Simulation summary

Crystal	Symmetry	Functional	Hole effective mass in the heaviest direction [mₑ]	Hole DOS mass [mₑ]	Energy separation to the next band at the valence band maximum [eV]	Minimum splitting between the top two valence bands near the VBM [eV]
beryllium telluride (BeTe)	F-43m	DFT (r2SCAN)	0.41	1.39	0.00	0.00